First-principles data

PBEsol+DMFT gives CuMn2S4 in Fd-3m, no. 227 a largest persistent d-electron local moment in the paramagnet of 2.644 Bohr magnetons and a largest instantaneous d-electron local moment of 2.985 Bohr magnetons.
HSE06 predicts that the (110) surface of BaIrIn2 in Cmcm (4.1 Å film) has a calculated E_gap of 0.0 eV.
HISS predicts that the HfVGa(100) surface in P4/nmm, no. 129 (7.4 Å slab) has a near-Fermi-level density of states (DOS, window half-width ≈ 0.2 eV) of 0.758 states/eV per atom.
BLYP+U predicts that a Na_Ca center (site 1 of 2) in CaMoO4 in C2/m, no. 12 (1/4 substitution) has a net spin magnetisation per cell of 1 Bohr magnetons and a maximum site-projected spin moment of 0.228 Bohr magnetons.
PBEsol gives the Mg2Ga(10-10) surface in P63/mmc, no. 194 (10.8 Å slab) a work function φ of 3.9 eV.
LDA+SOC predicts that Cu5Hg2Ga in Fmmm has a calculated E_gap of 0.0 eV.
MEAM (force field) predicts that VPd11 in Cmmm, no. 65 has a Voigt–Reuss–Hill shear modulus of 53.38 GPa, a Young's modulus E in the Hill approximation of 147.3 GPa, a ν_H of 0.380, a polycrystalline longitudinal sound velocity of 4.886 km s⁻¹, an isotropic aggregate V_S of 2.150 km s⁻¹ and a θ_D^el of 295.4 K.
HSEsol predicts that the MgHgS2(010) surface in Pmc21, no. 26 (7.0 Å slab) has an electron affinity of 4.2 eV.
MS-B86bl predicts that the InGaPSb(010) surface in Cm, no. 8 (8.5 Å slab) has an electron affinity of 3.7 eV.
PBEsol gives Fe5PtPdNi in Pmm2 a near-Fermi-level density of states (DOS, window half-width ≈ 0.4 eV) of 0.961 states/eV per atom, a spin polarization around the Fermi energy of -39.62 % and a maximum site-projected spin moment of 2.804 Bohr magnetons.
vdW-DF-cx gives the (110) surface of SrGeN2 in I-42d (8.0 Å film) (remark: doubtful: it includes the strain energy of another functional's geometry) a γ_surf of 1.3 J m-2.
As measured, RaF2 (Fm-3m) has a = 6.381 Å (fluorite type (C1)) and a density of 6.7 g/cm³ (cubic, 298 K). HSE06 predicts that RaF2 in Fm-3m, no. 225 has a length of lattice vector a of 6.400 Å, a mass per unit volume of 6.689 g cm⁻³, a nearest-neighbor distance averaged over all atoms of 2.771 Å and an average distance d_avg from Ra to the 8 nearest atoms of 2.771 Å.
As measured, Rb2Te (phase not stated) has an ionisation energy of 3.7 eV (photoemission threshold). r2SCAN+D3(BJ)-ATM predicts that the anti-PbCl2-type Rb2Te(010) surface (8.2 Å slab) has a VBM depth below vacuum of 3.5 eV.
LDA predicts that In8BiAs9 in R3m, no. 160 (large pair separation) (remark: doubtful) has a net spin magnetisation per cell of 0.001 Bohr magnetons.
MACE-MPA-0 (machine-learned potential) gives an Ir_Pt center (site 1 of 7) in Pt11Al5 in P2/m, no. 10 (1/22 substitution) a substitution energy E_sub of 0.6 eV.
LDA predicts that a neutral Al_Mo center in TiNbMoAl5 in P4/mmm, no. 123 (32-atom supercell, referenced to the pure elements) (remark: doubtful: it includes the strain energy of another functional's geometry) has a defect formation enthalpy ΔH_f of -0.9 eV.
optB86b-vdW gives the TaRh2(101) surface in I41/amd, no. 141 (7.6 Å slab) a near-Fermi-level density of states (DOS, window half-width ≈ 0.2 eV) of 0.749 states/eV per atom.
rev-vdW-DF2 gives a freestanding sheet of WMoSe2Te2 in C2/m, no. 12 (number of layers: 2) a calculated E_gap of 0.7 eV.
rev-vdW-DF2 gives FeSeF in P3m1, no. 156 a calculated E_gap of 0.0 eV.
HSE06 gives the Pt3S2Se2Te2(010) surface in Cm, no. 8 (5.8 Å slab) a calculated E_gap of 0.0 eV.
LDA gives the (100) surface of HfNbAu in P4/nmm (8.5 Å film) a calculated E_gap of 0.0 eV.
PBEsol predicts that Hf3ZrC2Sn2 in P3m1 has a near-Fermi-level density of states (DOS, window half-width ≈ 0.4 eV) of 0.357 states/eV per atom.
r2SCAN+SOC gives a Hf_Ca center in Ca2Pd4Ge3Si in C222, no. 21 (1/6 substitution) (remark: doubtful: it includes the strain energy of another functional's geometry) a substitution energy E_sub of 1.4 eV.
PBEsol+DMFT gives a neutral V_Ir center in Ti2Fe2IrRhAl2 in P-4m2, no. 115 (32-atom supercell) a largest persistent d-electron local moment in the paramagnet of 0.365 Bohr magnetons and a largest instantaneous d-electron local moment of 1.732 Bohr magnetons.
r2SCAN gives the wolframite-type MgMoO4(010) surface in P2/c, no. 13 (17.1 Å slab) a γ_surf of 0.6 J m-2.
HISS predicts that the MgCd4Te5(11-20) surface in R3m, no. 160 (6.9 Å slab) has a calculated smallest direct gap of 2.718 eV.
PBEsol predicts that the Pd4Au3Sn(100) surface in I4/mmm, no. 139 (6.3 Å slab) has a work function φ of 5.0 eV.
SevenNet-l3i5 (machine-learned potential) predicts that Ba2LaRuS6 in Fm-3m, no. 225 (remark: not the ground state) has a formation energy from the elements of -1.3 eV atom⁻¹.
r2SCAN gives an Y_Tb center in AuCu3-type TbTl3 (25% Y doping) (remark: not the ground state) a near-Fermi-level density of states (DOS, window half-width ≈ 0.4 eV) of 1.157 states/eV per atom, a spin polarization around the Fermi energy of -60.68 %, a net spin magnetisation per cell of 17.78 Bohr magnetons and a maximum site-projected spin moment of 5.921 Bohr magnetons.
PBEsol gives a neutral Y_i center in Y3RhGa3Si2 in P31m, no. 157 (27-atom supercell, referenced to the pure elements) a defect formation enthalpy ΔH_f of 5.4 eV.
r2SCANh predicts that SrInGaO4 in Imma, no. 74 has a ΔE_mix vs. Fd-3m SrIn2O4 and Fd-3m SrGa2O4 of 8.316 meV per atom.
HSEsol gives the (010) surface of WInO4 in Cmmm (14.1 Å film) a near-Fermi-level density of states (DOS, window half-width ≈ 0.2 eV) of 0.258 states/eV per atom.